First-principles data

Compound	Space group	Theory	Net moment [μB/atom]
D022 VNi₃	I4/mmm	r²SCAN	0.0
RbRhIrF₆	Pmmm	r²SCAN	0.0
LaScMoO6	P21212	r2SCAN+rVV10	0.0
Li4NiFe3O8	P2/m	r²SCAN	0.0